First-principles data

1. rock salt YbS [Fm3̄m]: r2SCAN atomization energy per atom 4.95 eV per atom [experimental value: cohesive energy 199.4 kcal/mol, or 4.323 eV per atom (mass spectrometry)]
2. PtCu3 [Pm-3m]: r2SCAN+rVV10 atomization energy per atom 4.78 eV per atom
3. melonite (NiTe₂): r2SCAN atomization energy per atom 3.28 eV per atom
4. orthorhombic SrH₂: r2SCAN+rVV10 atomization energy per atom 2.89 eV per atom [experimental value: cohesive energy 2.69 eV per atom]
5. C15 HfZn₂ [Fd3̄m]: r2SCAN atomization energy per atom 3.39 eV per atom
6. pyrite-type NiSe₂: r2SCAN+rVV10 atomization energy per atom 3.78 eV per atom
7. Li2TiGeO5 [P4/nmm]: r2SCAN+rVV10 atomization energy per atom 5.51 eV per atom
8. cubic Laves phase MgCu₂: r2SCAN atomization energy per atom 3.30 eV per atom
9. La₂O₂(SO₄) [C2/c]: r2SCAN atomization energy per atom 6.04 eV per atom
10. hexagonal perovskite Ba₅Nb₄O₁₅: r2SCAN+rVV10 atomization energy per atom 6.65 eV per atom
11. CsPbI₂Br [Pnma]: r2SCAN atomization energy per atom 2.76 eV per atom
12. IrGe [Pnma]: r2SCAN+rVV10 atomization energy per atom 6.16 eV per atom